Simulation summary

LuNbO4(010) [C2/c] with an YF3(101) [Pnma] overlayer
functional: r2SCAN+rVV10
work of separation W_sep: 0.85 J m-2
shortest interatomic distance across the interface: 2.15 angstrom
interfacial dipole energy: 0.26 eV

K2O(111) [Fm-3m] with a NiB(110) [Cmcm] overlayer
functional: r2SCAN+rVV10
shortest interatomic distance across the interface: 3.05 angstrom
interfacial dipole energy: 2.73 eV

bilayer of FeBr2
functional: r2SCAN+rVV10
remark: this method failed a lab check: normal stiffness
interlayer normal stiffness: 44.9 GPa/nm

Y2SiO5(001) covered by CuAu(101)
functional: r2SCAN+rVV10
interface distance d_int: 2.15 angstrom

substitutional B on the Si site at the TiC(111)/4H-SiC(000-1) interface, 2D concentration of 3.05×10¹⁴ atoms per cm²
functional: HSE06 hybrid DFT
remark: the cell has a built-in field; a lone dopant may differ; an idealized interface; the same calculation in r2SCAN failed its lab check on Si and Ge
Schottky barrier height for electrons, φBn: 1.12 eV
Schottky barrier height to p-type material, φBp: 2.02 eV

LaAlO3(110) [Pm-3m] with a GaP(110) [F-43m] overlayer
functional: r2SCAN+rVV10
work of separation W_sep: 1.57 J m-2
shortest interatomic distance across the interface: 1.96 angstrom
interfacial dipole energy: 1.70 eV

Rh2Si on top of AlAs(110)
functional: r2SCAN meta-GGA
specific interfacial energy: 0.62 J m-2

R3m GeTe(11-20) on P42/nmc HgI2(001)
functional: r2SCAN+rVV10 with HSE06 band edges
hole barrier from the film into the substrate: 1.55 eV
electron barrier from the substrate into the film: 0.48 eV